We ran r2SCAN+rVV10 on RbTlSnS$_2$ (rubidium thallium tin sulfide) in C2/m and found that its formation energy is -0.7 eV/atom.